Crystal & System & Theory & Remark & Shortest bond from adsorbate Mo to surface Cu [Å] & Shortest bond from adsorbate Cl to surface Cu [Å] & Shortest bond from adsorbate O to surface Cu [Å] & Largest change in Mo-Cl bond length on adsorption [Å] & Largest change in Mo-O bond length on adsorption [Å] \\
\hline
MoO2Cl2 adsorbed on bare Cu(110) & coverage 0.93 per nm², intact & r2SCAN+rVV10 & partly dissociated, with a bond stretched by over 18%; at best metastable, as a reacted form is lower in r2SCAN+rVV10 & 2.68 & 2.25 & 1.94 & 0.425 & 0.083 \\